{"compound": "LuLiO2", "space_group": "I41/amd", "system": "ion: Li, by: vacancy, directions: 3", "method": "rev-vdW-DF2 (on a learned potential's structures, which DFT didn't relax again where its forces were small, with any size correction from that potential's own relaxations)", "migration barrier for Li by vacancies in all three directions [eV]": 0.61}
{"compound": "Li2NH", "space_group": "Cmcm", "system": "ion: Li, by: vacancy, directions: 3", "method": "r²SCAN+rVV10 (on a learned potential's structures, which DFT didn't relax again where its forces were small, with any size correction from that potential's own relaxations)", "migration barrier for Li by vacancies in all three directions [eV]": 0.50}